According to DFT-PBEsol, SnPbHf5B8 in P3m1 has a shear modulus of 122 GPa and a Young's modulus of 288 GPa.

At the DFT-r2SCAN level, WNbHf2C4 in R-3m shows a shear modulus of 210 GPa and a Young's modulus of 511 GPa.